the gas-phase reaction GaMe2(acac) → GaMe(acac) + Me, acac: acetylacetonato | ωB97M(2)//PBE0-D3(BJ) (remark: not checked against measurements) | enthalpy of bond dissociation at 298 K: 334.8 kJ mol⁻¹
gas-phase reaction SnMe2F2 → SnMeF2 + Me | PBE0-D3(BJ) | enthalpy of bond dissociation at 298 K: 280.5 kJ mol⁻¹ | reaction entropy at 298 K and 1 bar: 161 J/(mol K)
the gas-phase reaction Pd(acac)2 → Pd(acac) + acac, acac: acetylacetonato | ωB97M-V//PBE0-D3(BJ) (remark: not checked against measurements; unsure, as CCSD(T) disagrees) | enthalpy of bond dissociation at 298 K: 323.4 kJ mol⁻¹ | reaction free energy at 298 K and 1 bar: 253 kJ mol⁻¹ | reaction free energy at 500 K and 1 bar: 203 kJ mol⁻¹ | reaction free energy at 700 K and 1 bar: 153 kJ mol⁻¹
gas-phase reaction AlEt3(NH3) → AlEt3 + NH3 | ωB97M(2)//PBE0-D3(BJ) (remark: this method missed its lab check) | enthalpy of bond dissociation at 298 K: 98.0 kJ mol⁻¹
gas-phase reaction IrCp(CO)(py) → IrCp(py) + CO, py: pyridine | ωB97M(2)//PBE0-D3(BJ) (remark: not checked against measurements) | enthalpy of bond dissociation at 298 K: 104.0 kJ mol⁻¹
the gas-phase reaction InCl2I → InClI + Cl | CCSD(T)//PBE0-D3(BJ) (remark: not checked against measurements) | enthalpy of bond dissociation at 298 K: 349.6 kJ mol⁻¹
gas-phase reaction GaMe2(GeH3) → GaMe2 + GeH3 | r2SCAN-D4//PBE0-D3(BJ) (remark: not checked against measurements) | enthalpy of bond dissociation at 298 K: 267.5 kJ mol⁻¹
gas-phase reaction BiMe2(NHMe) → BiMe2 + NHMe | r2SCAN-D4//PBE0-D3(BJ) (remark: not checked against measurements) | enthalpy of bond dissociation at 298 K: 186.0 kJ mol⁻¹
gas-phase reaction Si(allyl)Me3 → SiMe3 + allyl | r2SCAN-D4//PBE0-D3(BJ) (remark: not checked against measurements) | enthalpy of bond dissociation at 298 K: 282.5 kJ mol⁻¹
gas-phase reaction WF5(hmds) → WF5 + hmds, hmds: bis(trimethylsilyl)amido | r2SCAN-D4//PBE0-D3(BJ) (remark: not checked against measurements) | enthalpy of bond dissociation at 298 K: 362.3 kJ mol⁻¹
gas-phase reaction Co(nacnac)3 → Co(nacnac)2 + nacnac, nacnac: N,N'-dimethyl-2,4-pentanediiminato | PBE0-D3(BJ) (remark: not checked against measurements; the functionals disagree widely) | enthalpy of bond dissociation at 298 K: 93.9 kJ mol⁻¹ | reaction entropy at 298 K and 1 bar: 311 J/(mol K)
the gas-phase reaction BCl2(SH) → BCl2 + SH | ωB97M(2)//PBE0-D3(BJ) (remark: not checked against measurements) | enthalpy of bond dissociation at 298 K: 442.6 kJ mol⁻¹
gas-phase reaction PdI2 → PdI + I | r2SCAN-D4//PBE0-D3(BJ) (remark: not checked against measurements) | enthalpy of bond dissociation at 298 K: 191.8 kJ mol⁻¹
gas-phase reaction ScCl2(NCO) → ScCl2 + NCO | r2SCAN-D4//PBE0-D3(BJ) (remark: not checked against measurements) | enthalpy of bond dissociation at 298 K: 496.0 kJ mol⁻¹
gas-phase reaction HfF2(OH)2 → HfF(OH)2 + F | ωB97M(2)//PBE0-D3(BJ) (remark: not checked against measurements) | enthalpy of bond dissociation at 298 K: 659.5 kJ mol⁻¹
gas-phase reaction Ru(vtms)(CO)4 → Ru(vtms)(CO)3 + CO, vtms: vinyltrimethylsilane | ωB97M(2)//PBE0-D3(BJ) (remark: this method missed its lab check) | enthalpy of bond dissociation at 298 K: 123.1 kJ mol⁻¹
the gas-phase reaction TiMe(OMe)3 → TiMe(OMe)2 + OMe | CCSD(T)//PBE0-D3(BJ) (remark: not checked against measurements) | enthalpy of bond dissociation at 298 K: 433.6 kJ mol⁻¹
gas-phase reaction TaF4(hmds) → TaF4 + hmds, hmds: bis(trimethylsilyl)amido | CCSD(T)//PBE0-D3(BJ) (remark: not checked against measurements) | enthalpy of bond dissociation at 298 K: 451.3 kJ mol⁻¹
gas-phase reaction Ir(thd)(C2H4)2 → Ir(C2H4)2 + thd, thd: 2,2,6,6-tetramethyl-3,5-heptanedionato | PBE0-D3(BJ) (remark: not checked against measurements) | enthalpy of bond dissociation at 298 K: 371.3 kJ mol⁻¹ | reaction entropy at 298 K and 1 bar: 239 J/(mol K)
gas-phase reaction MoF3(OH)2 → MoF2(OH)2 + F | PBE0-D3(BJ) | enthalpy of bond dissociation at 298 K: 420.3 kJ mol⁻¹ | reaction entropy at 298 K and 1 bar: 151 J/(mol K)
the gas-phase reaction As(OH)2 → As(OH) + OH | ωB97M(2)//PBE0-D3(BJ) (remark: not checked against measurements) | enthalpy of bond dissociation at 298 K: 350.9 kJ mol⁻¹
the gas-phase reaction CaCl2 → CaCl + Cl | PBE0-D3(BJ) (remark: not checked against measurements) | enthalpy of bond dissociation at 298 K: 475.1 kJ mol⁻¹ | reaction entropy at 298 K and 1 bar: 117 J/(mol K)
gas-phase reaction Sc(allyl)3 → Sc(allyl)2 + allyl | ωB97M(2)//PBE0-D3(BJ) (remark: not checked against measurements) | enthalpy of bond dissociation at 298 K: 304.3 kJ mol⁻¹
gas-phase reaction Si(NMe2)3(OtBu) → Si(NMe2)2(OtBu) + NMe2 | CCSD(T)//PBE0-D3(BJ) (remark: not checked against measurements) | enthalpy of bond dissociation at 298 K: 420.4 kJ mol⁻¹
gas-phase reaction Cu(acac)(PEt3) → Cu(acac) + PEt3, acac: acetylacetonato | r2SCAN-D4//PBE0-D3(BJ) (remark: this method missed its lab check) | enthalpy of bond dissociation at 298 K: 210.4 kJ mol⁻¹
gas-phase reaction ZnH(NEtMe) → ZnH + NEtMe | CCSD(T)//PBE0-D3(BJ) (remark: not checked against measurements) | enthalpy of bond dissociation at 298 K: 319.4 kJ mol⁻¹
gas-phase reaction Si(SiH3)(NMe2)3 → Si(NMe2)3 + SiH3 | CCSD(T)//PBE0-D3(BJ) | enthalpy of bond dissociation at 298 K: 322.8 kJ mol⁻¹
the gas-phase reaction SnH3(OEt) → SnH2(OEt) + H | ωB97M-V//PBE0-D3(BJ) | enthalpy of bond dissociation at 298 K: 309.0 kJ mol⁻¹ | reaction free energy at 298 K and 1 bar: 273 kJ mol⁻¹ | reaction free energy at 500 K and 1 bar: 248 kJ mol⁻¹ | reaction free energy at 700 K and 1 bar: 222 kJ mol⁻¹
gas-phase reaction W(iBu)Cl5 → WCl5 + iBu | PBE0-D3(BJ) (remark: spin-orbit coupling is treated only roughly) | enthalpy of bond dissociation at 298 K: 91.1 kJ mol⁻¹ | reaction entropy at 298 K and 1 bar: 210 J/(mol K)
the gas-phase reaction Ge(SH)4 → Ge(SH)3 + SH | ωB97M(2)//PBE0-D3(BJ) (remark: not checked against measurements) | enthalpy of bond dissociation at 298 K: 307.7 kJ mol⁻¹
gas-phase reaction SiF3(acac) → SiF2(acac) + F, acac: acetylacetonato | CCSD(T)//PBE0-D3(BJ) | enthalpy of bond dissociation at 298 K: 484.6 kJ mol⁻¹
gas-phase reaction TaI → Ta + I | PBE0-D3(BJ) (remark: spin-orbit coupling is treated only roughly; a ground state's spin is unsure) | enthalpy of bond dissociation at 298 K: 264.3 kJ mol⁻¹ | reaction entropy at 298 K and 1 bar: 90 J/(mol K)